| formula | symmetry | case | method | remark | result |
|---|---|---|---|---|---|
| h-BN | - | oxygen–oxygen defect pair (O(N)–O(N)), defect charge 0, lattice constants taken from experiment | r2SCAN | - | Bader partial charge q on one nitrogen atom lying 3.0 Å from the defect center -2.23 e; Bader charge on a single B atom at 3.1 Å from the defect centre, the lower of 2 distinct values there 1.43 e; q_Bader(B) for one atom 3.1 Å from the defect center (higher of 2 distinct values at this distance) 2.21 e; Bader partial charge q on one nitrogen atom lying 3.1 Å from the defect center -2.21 e; Bader partial charge q on one nitrogen atom lying 3.4 Å from the defect center -2.21 e; Bader partial charge q on one nitrogen atom lying 3.5 Å from the defect center -2.22 e |
| amorphous In-Ga-Zn oxide (In:Ga:Zn = 1:2:1) | - | O atom (bonded to 1 In and 3 Ga; 2.96 Å from the defect) at interstitial H (charge -1; as H on metal; nearest metals In at 1.7 Å, Ga at 1.8 Å, Ga at 2.5 Å, Zn at 3.1 Å and Ga at 3.4 Å) | HSE06 on r2SCAN geometries | such values missed their lab check; a learned potential made the glass; usually not the lowest form at this charge; includes a lasting rearrangement of the glass | C_Q (e²qQ/h) of ¹⁷O -2.31 MHz |
| clean (-111) face of HfO2 in the monoclinic phase | - | C atom (bonded to 2 O and C, and to O of the surface) of intact adsorbed CF3COOH, 0.76 nm⁻² coverage | r2SCAN ΔSCF on r2SCAN+rVV10 geometries | not checked against measurements; at best metastable, as a reacted form is lower; a bond of the surface opens | C 1s core-level shift with respect to C bound to 2 O and another C in gaseous CF3COOH -1.59 eV; initial-state contribution to the C 1s core-level shift relative to C bonded to 2 O and C in gas-phase CF3COOH 0.51 eV; C 1s BE shift due to final-state effects (ref. C bound to 2 O and C in CF3COOH vapour) -2.10 eV |
| amorphous In-Ga-Zn oxide (In:Ga:Zn = 3:2:1) | - | Ga atom (neighbours O at 1.80, 1.83, 1.84 and 1.99 Å; nearest metal In at 2.89 Å; 2.34 Å from the defect) at an O vacancy (charge +2; the missing O was bonded to 2 In and 1 Ga; nearest metals Ga at 2.3 Å, In at 2.5 Å, In at 2.6 Å, Zn at 2.9 Å and In at 3.1 Å) | r2SCAN | not checked against measurements; a learned potential made the glass; without the cell's charged background, about 0.2 eV higher per unit of positive charge; with the core hole its sign may differ | Ga 1s binding energy shift in the initial-state approximation, relative to the Ga mean in the pristine film 0.09 eV; initial-state gallium 1s core-electron binding energy minus that of the same atom without the defect 0.55 eV |
| GaN | - | sulfur–vacancy defect pair (S(N)–Va(Ga)), charge -1, spin 1/2, about C1 symmetry, nucleus: S with 3 Ga at 2.24 to 2.27 Å, part of the defect, 3.08 Å from the atom with the most spin | PBEsol on HSE06 geometries | - | ³³S quadrupolar coupling constant CQ 7.34 MHz; atomic spin population (Voronoi partitioning) 0.015 electrons |
| amorphous In-Ga-Zn-O (In:Ga:Zn = 2:1:3) | - | O atom (bonded to 2 In and 1 Ga at 1.87 to 2.15 Å), pristine structure from quench run 5 | LAK on r2SCAN geometries | such values missed their lab check; a learned potential made the glass | C_Q (e²qQ/h) of ¹⁷O 4.12 MHz |
| amorphous In-Ga-Zn oxide (In:Ga:Zn = 1:4:1) | - | O atom (bonded to 3 Ga and 1 Zn; to 3 Ga without the defect; 3.04 Å from the defect) at interstitial H (charge -1; as H on metal; nearest metals Ga at 1.5 Å, Ga at 2.6 Å, Ga at 2.6 Å, In at 2.9 Å and Zn at 3.2 Å) | HSE06 on r2SCAN geometries | such values missed their lab check; a learned potential made the glass; usually not the lowest form at this charge; includes a lasting rearrangement of the glass | C_Q (e²qQ/h) of ¹⁷O 4.58 MHz |
| non-crystalline In-Ga oxide of metal composition In:Ga = 2:1 | - | O atom (bonded to 4 In; to 3 In without the defect; 2.53 Å from the defect) at an O vacancy (charge +2; the missing O was bonded to 2 In and 1 Ga; nearest metals Ga at 1.9 Å, In at 2.5 Å, In at 2.8 Å, In at 3.2 Å and In at 3.6 Å) | r2SCAN | not checked against measurements; a learned potential made the glass; includes a lasting rearrangement of the glass; without the cell's charged background, about 0.2 eV higher per unit of positive charge; with the core hole its sign may differ | O 1s binding energy shift in the initial-state approximation, relative to the O mean in the pristine film 0.21 eV; initial-state oxygen 1s core-electron binding energy minus that of the same atom without the defect 0.30 eV |
| 2×2 Al-adatom reconstruction of clean AlN(0001) | - | reaction B(C2H5)3(g) → B(C2H5)2* + C2H5* (dissociative adsorption; B(C2H5)2 goes to the Al adatom and C2H5 to the Al rest atom) at an adatom and the nearest rest atom (bare Al and bare Al), calculated in a cell of 1.00 square nanometers | HSE06-D3(BJ)//r2SCAN+rVV10 | r2SCAN+rVV10 missed its lab check on barriers | energy barrier relative to the adsorbed reactants 0.75 eV; TS energy relative to isolated reactants -0.98 eV; energy barrier in the reverse direction 0.38 eV; overall energy barrier (largest rise from any state to a subsequent one) 0.75 eV |
| bare Ta(110) | - | reaction C5H5* → C5H4* + H* (ligand's decomposition on a metal; following CpH → C5H5* + H), 1.23 nm² cell | RPBE//r2SCAN+rVV10 | - | energy barrier 0.87 eV; reverse barrier height Eb,rev 1.23 eV |
| hexagonal La2O3 | - | vacancy–hydrogen defect pair (Va(O)–H(i)), charge +1, at a 6-fold site of O, D3d symmetry, local vibrational mode: the highest of 2 | HSE06 at r2SCAN's lattice | the H fills the vacancy | harmonic frequency calculated in the 70-atom host supercell with one k-point 776 cm^-1 |
| SiO2 film on the Si(111) substrate | - | O atom (bonded to 2 Si at 1.60 Å with an angle of 134°; 3.0 Å from the defect's centre; 5.2 Å into the amorphous SiO2 from the other interface) at interstitial H (charge -1; 6.0 Å into the amorphous SiO2 from the interface) in a stack | HSE06 | one small model of the interface | q_IAO(O) in the ground state -0.92 e |
| β-Si3N4(0001) with 6.0 NH2/nm² and 6.0 NH/nm² | - | band of the C-H stretch of CH bonded to two C and Ru (the higher in wavenumber of 2 such; 2 modes per cell) at the reacting site after the step Ru(chd)(CO)3 → Ru(chd)(CO)2* + CO (chd = 1,3-cyclohexadiene), cell covering 1.5 square nanometres | rev-vdW-DF2 | the product may have lower forms | average length of the stretching bonds 1.093 Å |
| polar-oriented GaN with SiO2 overlayers | - | O atom (bonded to 1 Si at 1.65 Å and 2 Ga at 1.98 to 2.00 Å; 3.0 Å from the defect's centre; 0.6 Å into the amorphous SiO2 from the interface at the Ga face (0001) of GaN) at an N vacancy with added O (charge +1; 1.3 Å into the GaN from the interface at the Ga face (0001) of GaN) in a stack | HSE06 ΔSCF | atoms' shifts narrowly missed their lab check; one small model of the interface | O 1s CLS vs. the same atom with the defect absent 0.79 eV |
| Si0.5Ge0.5(100)-p(2×2) (clean, asymmetric-dimer model) | - | C atom (bonded to 2 H and 2 C; one of 2 alike) of intact adsorbed Ru(EtCp)2, 0.82 nm⁻² coverage | r2SCAN on r2SCAN+rVV10 geometries | one random arrangement of the alloy; partly dissociated, with a bond stretched by over 18% | Q_Bader of C (ground state) 0.06 e; final-state partial charge on C from Bader analysis, including the charge of the core hole -1.08 e; core-hole-induced increase in the adsorbate's Bader electron count (overestimates CT) 0.22; spread of the C 1s initial-state shifts across like atoms (highest minus lowest) 0.29 eV |
| Mo | Im-3m | solute Cd atoms | r2SCAN | this method missed its lab check on differences between solutes | equilibrium activation enthalpy of vacancy-assisted diffusion, with its most stable site as the zero of energy 4.04 eV |